DFT results

When tetragonal K3CrO8 [No. 121] is calculated with PBEsol+DMFT, the largest persistent d-electron local moment in the paramagnet is 1.117 Bohr magnetons and the highest instantaneous on-site magnetic moment of the d electrons is 1.837 Bohr magnetons.